Simulation summary

1. wurtzite AlN with Dy on 8.33% of the cation sites, stress-free, one quasi-random Al44Dy4N48 cell: r2SCAN meta-GGA (remark: the same calculation in r2SCAN+rVV10 missed its lab check) thickness-mode electromechanical coupling coefficient kt² 7.9 %
2. shorted SrRuO₃(001)/BaTiO₃(001)/SrRuO₃(001) MFM stack (tetragonal P4mm ferroelectric, RuO₂ electrode termination), t_FE = 25 cation layers, BaO-terminated, cubic perovskite SrRuO₃ strained to the FE lattice, sharp interfaces, single domain: r²SCAN+rVV10 (remark: not checked against measurements) minimum principal strain of the electrode matched to the film (tensile positive) 1.2 %, electrode ε_1 (higher principal value, matched to film, tensile +) 1.2 %
3. N vacancy in the interfacial region of the h-BN/ML-MoS₂ stack, 5.1 Å into the h-BN from interface 2, at a site bonded to 3 B, Fermi level at the VBM of monolayer MoS2, against N2 molecules: r²SCAN+rVV10 (remark: one site in one model; not converged with the cell's size; not checked against measurements) defect formation energy in charge state +1 5.44 eV
4. Rh (Fm-3m), free-standing 1.71 nm thick (100) film, 9 atomic layers, 300 K, current along [011]: r2SCAN meta-GGA (remark: not checked against measurements) width-normalised Sharvin conductance G_Sh/W 38.4 G₀/nm, conductance per unit cross-section in the ballistic limit 1.74 ×10¹⁵ S/m², per-area ballistic conductance ratio (G/A)/(G/A)_bulk 0.751, fraction of bulk conductivity at the same constant scattering time 0.596
5. all-amorphous HfO₂-on-InGaZnO₄ stack, Zn atom (bonded to 4 O at 1.89 to 2.14 Å; 2.4 Å from the defect's centre; 6.8 Å into the amorphous InGaZnO4 from the interface) at an O vacancy (charge +2; 6.5 Å into the amorphous InGaZnO4 from the interface) in a stack: r²SCAN ΔSCF on HSE06 geometries (remark: atoms' shifts narrowly missed their lab check; one small model of the interface) change in the same atom's Zn 2p binding energy on introducing the defect 0.95 eV
6. bare TiN(100), reaction MoCl5 → MoCl4* + Cl* at a full inhibitor layer of hexanethiol (bound by HexSH → C6H13S* + ½ H2; 5.6 per nm²), 1.78 nm² cell, gas at 10 Pa: transition-state theory on rev-vdW-DF2//r²SCAN+rVV10 (remark: not checked against measurements; from a constrained structure, not a true saddle; the adsorbed precursor is ionized, so this holds only at about one per cell; the inhibitors move aside, over an unknown barrier; the top may be a constrained point on the way into the layer; with estimated vibrations) log10 of the forward rate constant from the adsorbed state (s⁻¹) at 400 °C -12.4
7. SiH3(NiPr2) adsorbed on amorphous Al2O3 with 7.2 OH per nm², coverage 0.90 per nm², intact: r²SCAN+rVV10 (remark: one small patch, and a learned potential made the glass; the surface is metastable, as it has a lower form) net Bader charge of the adsorbate 0.07 e, adsorbate-induced shift of the vacuum level -0.43 eV
8. AlHBr₂(a) → AlBr₂(a) + H(a) on the Mo(110) facet: harmonic transition-state theory on rev-vdW-DF2 (remark: this method missed its lab check on barriers) decadic logarithm of the forward rate coefficient in s⁻¹ at 200 °C 12.6, decadic logarithm of the forward rate coefficient in s⁻¹ at 300 °C 12.7, decadic logarithm of the forward rate coefficient in s⁻¹ at 400 °C 12.8, log10 of the reverse rate constant in s⁻¹ at 300 °C, per site at unit coverages 11.8, log10 of the reactive sticking coefficient at 300 °C 0.0
9. 4H-SiC (P6₃mc), manganese replacing silicon, 4H, Si(k) site, charge state +1, 2 unpaired electrons, free-carrier scattering neglected, defect concentration 1 × 10²⁰ cm⁻³: r²SCAN + T-matrix and Boltzmann transport (remark: this method missed its lab check on dopants that give free carriers; the defect's scattering is probably a little low; leaves out scattering by the defect's spin or reorientation) mean inverse phonon lifetime at 2 THz from defect-induced force-constant changes alone 0.085 ns⁻¹, mean inverse phonon lifetime at 3 THz from defect-induced force-constant changes alone 0.43 ns⁻¹, mean inverse phonon lifetime at 4 THz from defect-induced force-constant changes alone 1.4 ns⁻¹, mean inverse phonon lifetime at 6 THz from defect-induced force-constant changes alone 7.6 ns⁻¹, mean inverse phonon lifetime at 8 THz from defect-induced force-constant changes alone 55 ns⁻¹, mean inverse phonon lifetime at 12 THz from defect-induced force-constant changes alone 43 ns⁻¹
10. monoclinic HfO₂, space group P21/c, doped with lanthanum (6.25% of cation sites) and containing 1.56% compensating oxygen vacancies, cell and ions relaxed to zero stress, single Hf₃₀La₂O₆₃ SQS cell: HSE06 hybrid DFT (remark: not checked against measurements) shortest pseudocubic lattice parameter 5.155 Å, median of the three pseudocubic lattice parameters 5.216 Å, longest pseudocubic lattice constant 5.325 Å
11. α-cristobalite SiO2(101) with 4.9 single silanols per nm², reaction O-Sn(NMe2)3* + H → O-Sn(NMe2)2* + HNMe2 (ligand's removal by a hydrogen atom; following O-H* + Sn(NMe2)4 → O-Sn(NMe2)3* + HNMe2; the grafted Sn is bonded to one O of the surface), 1.63 nm² cell: transition-state theory on HSE06-D3(BJ)//r²SCAN+rVV10 (remark: not checked against measurements; a barrierless path may exist; a lower path may exist; the surface has already gained unpaired spins) log10 of the rate coefficient in s⁻¹ for crossing the barrier out of the adsorbed state at 100 °C 2.1, log10 of the rate coefficient in s⁻¹ for crossing the barrier out of the adsorbed state at 200 °C 4.4, log10 of the rate coefficient in s⁻¹ for crossing the barrier out of the adsorbed state at 300 °C 6.0, log10 of the rate coefficient in s⁻¹ for crossing the barrier out of the adsorbed state at 400 °C 7.1
12. adlayer of TaCp on Al-terminated Al3Ta(110), periodic surface cell of 1.86 square nanometres: rev-vdW-DF2 (remark: lies above a mixture of thinner and denser layers in rev-vdW-DF2; the program warned about an electronic state) surface work function at 3.2 adsorbates/nm² 3.63 eV, average Bader charge per adsorbate at a coverage of 3.2 nm⁻² -0.30 e
13. In-Ga-Zn oxide (amorphous, 2:1:2 metal atomic ratio), Ga atom (bonded to 4 O; to 5 O without the defect; 3.04 Å from the defect) at interstitial H (charge -1; as H on metal; nearest metals Ga at 1.7 Å, In at 1.9 Å, In at 3.0 Å, Ga at 3.0 Å and In at 3.2 Å): HSE06 on r²SCAN geometries (remark: such values missed their lab check; a learned potential made the glass; usually not the lowest form at this charge) gallium-71 quadrupolar coupling C_Q 32.8 MHz
14. gaseous ZnMe(vinyl), name: methyl(vinyl)zinc: binary-encounter-Bethe (BEB) theory on Hartree-Fock orbitals with an ωB97M-V threshold (remark: not checked against measurements) electron-impact ionisation rate coefficient for Maxwellian electrons at kT = 2 eV 3.4e-16 m³/s, electron-impact ionisation rate coefficient for Maxwellian electrons at kT = 3 eV 2.5e-15 m³/s, electron-impact ionisation rate coefficient for Maxwellian electrons at kT = 5 eV 1.5e-14 m³/s, electron-impact ionisation rate coefficient for Maxwellian electrons at kT = 10 eV 7.7e-14 m³/s
15. anatase (TiO₂), interstitial argon: HSE06 hybrid DFT minimum Ar–O interatomic distance in charge state 0 2.37 Å
16. pristine Ta(110), ordered monolayer of the phosphonic acid C8H19O3P (R-PO(OH)2 → RPO3H* + ½ H2, R = octyl), 5.21 molecules/nm², 2 per cell: rev-vdW-DF2 gauche defect count of the molecular tails 0 per cell, average number of bonds anchoring the adsorbate to the surface 2 per molecule, mean bond length between adsorbate O and surface Ta 2.16 Å
17. second transition state in the aqueous cleavage of the Zn-O bond of Zn(OH)(H2O)2-OIn(OH)2(H2O) (a cluster model of an oxide of In, Ga, Zn or Sn, such as IGZO or ITO) by HF with H3O⁺, 3 further explicit waters, etchant at 1 mol/L, its parts already together, a path on which the metal first binds the new group; at this point: Zn-O breaks: B3LYP-D4/C-PCM interatomic distance r(Zn-O) for the bond to the departing group 3.273 Å, unsigned wavenumber of the imaginary mode 43 cm⁻¹
18. transition state of the gas-phase ligand exchange IrF6 + SiH3N(CH3)2 → Ir(N(CH3)2)F5 + SiH3F, quartet path: ωB97X-D3(BJ) imag. freq. (abs. value) 158 cm⁻¹, q_Hirshfeld (first reactant fragment) -0.36 e, N_α − N_β on the first reactant fragment 1.97
19. bare W(100) surface, one impact of a neutral 8 eV He atom, incidence: normal, impact parameters: 1.86 Å and 1.99 Å (two first-layer W atoms), slab temperature: 0 K, depth origin: topmost host atom, positive downward: r²SCAN molecular dynamics (remark: one trajectory, not a mean) potential energy change at 0.7 fs 0.07 eV, potential energy change at 4 fs 0.22 eV, potential energy change at 7.4 fs 0.60 eV, potential energy change at 10.9 fs 1.38 eV, potential energy change at 14.7 fs 2.94 eV, potential energy change at 19.3 fs 5.20 eV
20. second intermediate of Si-O bond breaking in the aqueous etching of SiO₂ by HF (modeled with the Si(OSiH₃)(OH)₂-OH cluster), 3 further explicit waters, etchant at 1 mol/L, associative path; at this point: adduct: ωB97M-V/SMD//B3LYP-D4 Si-O Wiberg bond order (bond to the leaving group) 0.68, IAO charge on the central Si atom 1.92 e, intrinsic atomic orbital (IAO) charge of the departing oxygen -0.89 e, new-bond Si–F Wiberg index 0.50
21. interstitial hydrogen in amorphous indium zinc oxide (In:Zn = 5:1), charge -1, as a hydroxyl whose O is bonded to In at 2.14 Å, Zn at 2.46 Å, In at 2.48 Å, In at 2.52 Å, with the next O 1.64 Å from H: r2SCAN meta-GGA (remark: a learned potential made the glass; this method's wavenumbers just missed their lab check) harmonic ν(O-H) 2788 cm⁻¹, O-H bond length 1.012 Å, QTAIM charge of H 0.62 e
22. AlN (P6₃mc), He on an interstitial site at the deformation-type I2 stacking fault on (0001), charge state 0: HSE06 on r²SCAN geometries (remark: not checked against measurements) segregation energy at the lowest-energy site in the fault (negative = bound) 0.312 eV, E_seg at the most stable site near the fault, negative for binding -0.006 eV
23. single Mo atom on freestanding 1H-phase TaS₂ monolayer with two S vacancies on opposite faces at nearest sites, as-landed position, N_sheet = 46 with PBC: rev-vdW-DF2 work function on the side with the atom 5.71 eV
24. bare Pt(111) surface, tetrakis(tert-butoxo)hafnium adsorbed, 1.67 nm² periodic slab model: r²SCAN+rVV10 (remark: its electronic state is in doubt) difference in cell dipole moment, after minus before adsorption (positive if its positive end points outward) 1.17 e Å, work function change upon adsorption -1.26 eV, zero-point vibrational energy correction to E_ads -0.07 eV, harmonic-limit adsorption entropy at 250 °C, 1 bar -277 J/(mol K)